DFT results

Task: estimate the r2SCAN-D4//ωB97X-D3(BJ) result for dissociative electron attachment to gas-phase SrBr₂ yielding SrBr⁻ + Br (remark: not checked against measurements).
Answer: thermodynamic energy threshold E_thr at 0 K 3.33 eV

Task: estimate the B2GP-PLYP-D3(BJ)//ωB97X-D3(BJ) result for e + Ru(NH₂) → Ru+ + NH₂- + e (ion-pair production, gas phase) (remark: not checked against measurements; an atom's spin-orbit lowering may be too small).
Answer: thermodynamic energy threshold E_thr at 0 K 9.15 eV

Task: estimate the PBE0-D3(BJ)//ωB97X-D3(BJ) result for the gas-phase ion-pair formation e⁻ + InMe2(OSiH3) → InMe(OSiH3)⁺ + CH3⁻ + e⁻ (remark: not checked against measurements).
Answer: thermodynamic energy threshold E_thr at 0 K 9.36 eV

Task: estimate the PBE0-D3(BJ)//ωB97X-D3(BJ) result for the gas-phase DEA channel TiF(OH)₃ + e⁻ → TiF(OH)₂ + OH⁻ (remark: not checked against measurements).
Answer: thermodynamic energy threshold E_thr at 0 K 2.83 eV